First-principles data

LuNiSn (Pnma) | DFT (PBE) | crystal density 9.93 g/cc | energy relative to competing phases -57 meV atom⁻¹ | crystal binding energy relative to isolated atoms 4.66 eV per atom | electronic DOS g(E_F) 0.50 per eV per atom
Na2Mn5As4 (R-3m, no. 166) | r2SCAN meta-GGA | crystal density 4.63 g/cc
PtIn6Ge2O9 (Fm-3m, no. 225) | DFT (PBE) | crystal density 7.26 g/cc | energy relative to competing phases -35 meV atom⁻¹ | crystal binding energy relative to isolated atoms 4.44 eV per atom
PaOs4B4 (P42/n, no. 86) | DFT (PBEsol) | crystal density 15.42 g/cc | electronic DOS g(E_F) 0.49 per eV per atom